With RPBE//rev-vdW-DF2, we obtain for Al(C2H5)I adsorbed on Al-terminated D023-ZrAl3(110) (remark: the same calculation in rev-vdW-DF2 missed its lab check; some starts fell apart, so it may be short-lived) a reaction energy to form it from solid aluminum and gaseous CH4, HI and H2 of -0.16 eV. Calculations on Cl(O)-N(O) in alpha-alumina in R-3c (charge +1, spin 1/2, about C1 symmetry, nucleus: Al with 4 O at 1.75 to 2.13 Å, 1 N at 2.02 Å and 1 Cl at 2.15 Å, 2.02 Å from the atom with the most spin) with HSE (remark: the isotropic part lacks core polarization) yield a ²⁷Al Fermi contact coupling A_iso of 1.77 MHz and a ²⁷Al anisotropic hyperfine constant b (A∥ = a + 2b) of 2.89 MHz. Calculations on interstitial Ag in OH-containing a-SiO2 at one OH group per six Si (averaged over cells with only the lowest-energy site of each counted) with DD-PBE0 on r2SCAN geometries (remark: not checked against measurements; the glass is a bond-switching model) yield a (+1/-1) CTL above the VBM of 7.31 eV. Calculations on V_O in amorphous In-Sn-O (In:Sn = 5:1 at. ratio) (mean value over the sites) with DD-PBE0 (remark: a learned potential made the glass; not checked against measurements; some of its traps are shallow in r2SCAN, and may ionise in a larger cell; leaves out sites that trap nothing; at some sites another trap is over 1 eV lower) yield a (+2/0) CTL below the CBM of -0.50 eV, an Ec − E(+2/0), both charge states taken after any downhill hop of -0.74 eV and an ε(+2/0) referenced downward from E_CBM, both charge states constrained to one site of -0.36 eV. With harmonic transition-state theory on r2SCAN+rVV10//rev-vdW-DF2, we obtain for the reaction Ir(EtCp)(chd)* → Ir(chd)* + (EtCp)* on Ir(211) precovered with 1.6 (EtCp) per nm² (1.82 nm² cell, chd: 1,3-cyclohexadiene) (remark: the same calculation in rev-vdW-DF2 missed its lab check on clean surfaces' barriers; the barrier may be far too high, as the path may not begin at the reactant's lowest pose; may be too fast, as any rise to the separated fragments isn't counted) a log10 of the reactive sticking coefficient at 300 °C, neglecting site blocking by the layer of 0.0. Calculations on an O atom (bonded to 1 Ga and 2 Zn; 2.75 Å from the defect) at an O vacancy holding one H (charge +1; as H on metal; the missing O was bonded to 1 Ga and 3 Zn; nearest metals Ga at 1.7 Å, Zn at 2.0 Å, Zn at 2.3 Å, Zn at 2.4 Å and Zn at 3.4 Å) in amorphous Ga-Zn-O with Ga:Zn = 1:5 with r²SCAN (remark: such values missed their lab check; a learned potential made the glass) yield a C_Q (e²qQ/h) of ¹⁷O of 4.85 MHz and a ηQ of 0.26. With HISS, we obtain for C_N near the Si3N4/GaN polar-face interfaces (6.0 Å deep in GaN, interface 2, N-face (000-1) GaN/Si3N4) (remark: one site in one model; shallow levels aren't counted) a lowest-energy charge state over the entire GaN bandgap of -1 e. Calculations on the first transition state in the aqueous cleavage of the Si-Ge bond of Si(OH)3-GeH3 (a cluster model of SiGe) by F⁻ with NH4⁺ (3 further explicit waters, etchant at 1 mol/L, its parts already together, associative path; at this point: Si-F forms) with ωB97M-V/SMD//B3LYP-D4 yield a Si(central)–Ge(leaving) Wiberg index of 0.88, a q_IAO(central Si) of 1.57 e, a q_IAO(leaving Ge) of 0.14 e and a WBI of the forming Si–F bond of 0.20. Calculations on the reaction CoCp(CO)2 → Co(C5H5)(CO)* + CO* (dissociative adsorption) on unpassivated TiN(100) surface (1.16 nm² supercell) with r2SCAN+rVV10 (remark: its electronic state is in doubt) yield a ZPE correction to the activation barrier, relative to the adsorbed state of -0.03 eV and a change in zero-point energy on adsorption, before reaction of -0.02 eV. With r²SCAN, we obtain for a free-standing [2-1-10] NW (diameter 1.15 nm) of Ni2Al3 in P-3m1 (31 atoms per unit cell, composition Al19Ni12) an electronic density of states at the Fermi energy, N(EF) of 0.233 states/(eV atom). With r²SCAN, we obtain for amorphous Na2Si2O5 with one added La atom (q = +3, cell-to-cell mean) (remark: a learned potential made the glass; a saddle is unconfirmed) a q_Bader(La) at the migration saddle of 2.20 e, a total spin moment at the transition state (TS) of the hop of 0.0 Bohr magnetons, a NN distance of La (migration transition state, TS) of 2.25 Å and a distortion energy of the amorphous matrix at the saddle point for migration of 7.08 eV. With r2SCAN on r2SCAN+rVV10 geometries, we obtain for a surface O atom (bonded to 2 H and In; donating an H bond to O; 0.5 Å above the adsorbate-free surface's top heavy atom) beside reacted acetylacetone (enol) (split into C5H7O2 (on In) and H (on O)) on hydroxyl-terminated bixbyite In2O3(111) with 3.4 bridging OH groups per square nanometer (0.56 nm⁻² coverage) (remark: other products may be lower) an O Bader charge (ground state) of -1.30 e and an atoms-in-molecules (AIM) charge on O with the core vacancy present and its charge counted of -0.90 e. With RPBE//rev-vdW-DF2, we obtain for the reaction Cu(dmap)2* → Cu(CH3N(CH3)CH2C(CH3)O)(dmap)* + H* on Al-terminated θ-CuAl2(001) (dmap: 1-dimethylamino-2-propoxide) (remark: the barrier may be too low, as DFT didn't follow the whole path; the barrier may be far too high, as the path may not begin at the reactant's lowest pose) a saddle-point energy with respect to the gaseous reactant of -1.30 eV. With DD-RSH-CAM, we obtain for Pt(i) in zircon (ZrSiO4) (remark: a lower state may be missing; a charge may not be stable; this method missed its lab check on levels) a ZPL energy for electron capture by the +2 charge state of 4.01 eV, a relaxation energy for electron capture in charge state +2 of 1.82 eV, an avg. phonon energy (e⁻ capture at q = +2) of 74 meV, a Huang–Rhys factor S (lower bound, electron capture, q = +2) of 24.5, a classical ΔEb for nonradiative electron capture at charge +2 of 0.66 eV and an emission peak energy for radiative electron capture in charge state +2 of 2.19 eV. With ωB97M-V/SMD//B3LYP-D4, we obtain for the wet-etch step cleaving the Si-H bond of SiH2(CH3)-H (cluster model of H-rich SiC or SiCO) with HF2⁻ in water (plus 3 explicit H2O, etchant conc. 1 M, proceeding associatively) (remark: this method missed its lab check) an E_elec(RC) rel. to isolated reactants of -14.5 kJ mol⁻¹, an electronic energy of the first transition state (Si-F bond formation) relative to the separated reactants of 30.3 kJ mol⁻¹, an electronic energy change on forming the intermediate adduct from the isolated reactants of 21.7 kJ mol⁻¹, an E_elec of the Si–H cleavage/H-transfer transition state TS2 relative to the sum of the isolated reactant energies of 29.8 kJ mol⁻¹ and a relative electronic energy of the product complex (separated reactants set to zero) of -92.3 kJ mol⁻¹. With PBEsol on r2SCAN geometries, we obtain for Sc migration by the vacancy mechanism in ScAl in Pm-3m (self-diffusion) (remark: not checked against measurements; the whole cell distorts, so it may depend on the cell's size; an upper bound; activation energies built on it missed their lab check) a 3D migration barrier of 1.56 eV. With r2SCAN+rVV10, we obtain for a shorted parallel-plate capacitor made of (0001)-oriented WZ Zn0.67Mg0.33O and (111)-oriented, vanadium-terminated VN electrodes (8 cation planes thick, ordered alloy with zigzag chains of the rarer cation, rock-salt VN strained to fit the film, single domain, at the interface that the polarization points away from) (remark: not checked against measurements; an electrode reconstructed; an interface reacted) a density of atomic contacts across the interface between film-side O and electrode-side V of 33.0 per nm², a shortest O(film)–V(electrode) distance of 2.08 Å, an average O(film)–V(electrode) contact distance of 2.09 Å, a density of atomic contacts across the interface between film-side Zn and electrode-side V of 14.7 per nm², a shortest Zn(film)–V(electrode) distance of 2.61 Å and an average Zn(film)–V(electrode) contact distance of 2.72 Å. With HSE, we obtain for Cl(O)-Sc(Zr) in monoclinic zirconia (ground-state structure at each charge state q) (remark: the supercell may bias an open shell's anisotropy; unreliable, as a carrier is only weakly bound; it may have changed its form; not checked against measurements) a Fermi level above EV at which the stable charge state changes between 0 and -1, with -2% biaxial strain in the (001) plane of 5.257 eV. With B2GP-PLYP-D3(BJ)//ωB97X-D3(BJ), we obtain for the gas-phase dissociative electron attachment e⁻ + Y(allyl)3 → Y(allyl)2⁻ + allyl (remark: not checked against measurements; a ground state's spin is unsure) a minimum energy thermochemically required for the reaction at 0 K of 2.57 eV. Calculations on the adsorbed product of the step AlHMe2 → AlMe2* + H* on bare W(110) (coverage 0.88 per nm²) with r2SCAN on r2SCAN+rVV10 geometries (remark: the product may have lower forms) yield a post-adsorption work function φ of 4.76 eV. Calculations on Ti(cyclo[CCHCHCHCH])Cl3 adsorbed on Si/Ti-terminated C54-TiSi2(131) (axes a < b < c) with rev-vdW-DF2 (remark: an adsorbate's ring lies on the surface, and has nearly left its metal; close to its periodic image, so may depend on the cell's size; some starts fell apart, so it may be short-lived) yield a longest intra-adsorbate C-C bond length of 1.48 Å and a longest Ti-Cl bond length in the adsorbate of 2.42 Å. With LAK on r2SCAN geometries, we obtain for an O atom (bonded to 2 Ga and 1 Zn; 3.55 Å from the defect) at an O vacancy holding two H (charge +2; as one H on metal and a hydroxyl; the missing O was bonded to 3 Ga; nearest metals Ga at 1.9 Å, Ga at 2.0 Å, Ga at 2.1 Å, Zn at 3.0 Å and Ga at 3.1 Å) in amorphous Ga-Zn-O with Ga:Zn = 5:1 (remark: such values missed their lab check; a learned potential made the glass; the sign means little, as η is near 1) a C_Q (e²qQ/h) of ¹⁷O of 4.31 MHz. With r2SCAN+rVV10, we obtain for the etch step (*Si)(*SiH)2SiH + Cl2(g) → (*Si)(*SiH)SiHCl + *SiHCl (Cl2 breaking the Si-Si chain bond) on hydrogen-terminated silicon (110) with one Si-H bond per top-layer atom (cell area 1.25 nm²) a Si-Cl bond length of the shorter new bond in the product structure of 2.07 Å and an equilibrium length of the longer new Si-Cl bond in the product of 2.07 Å. With ωB97X-D3(BJ), we obtain for gaseous MnCp(CO)2(NCMe)⁻ (doublet, in loosely held pieces, anion of: (acetonitrile)dicarbonyl(cyclopentadienyl)manganese) a d_min(Mn–C) of 1.756 Å and a Mn–N separation of 6.294 Å.